First-principles data

We ran r²SCAN on YScTi2V2Ir4 (C222) and found that its Sc–neighbour distance averaged over the 16 closest atoms is 3.272 Å.